DFT results

| formula | space group | theory | remark | result |
|---|---|---|---|---|
| Ta2CS2 | P63/mmc | r²SCAN, from the optical spectrum | - | plasma frequency of the conduction electrons 2.27 eV |
| AuSb | Fm-3m | DFT (PBEsol) | - | ξ_clean 335 nm; twice the first moment of the Eliashberg function α²F(ω) 71 meV²; superconducting gap variation over the Fermi surface 34 %; defect-free London length λL 27 nm; logarithmic average phonon frequency ω_log 7.5 meV |
| NdTaO4 | P21 | DFT (PBEsol) | 4f moments left out | total magnetic moment per atom 0.00 μB/atom |
| Be2CsCl5 | P31m | r²SCAN+rVV10 | - | static dielectric constant κ 5.1 |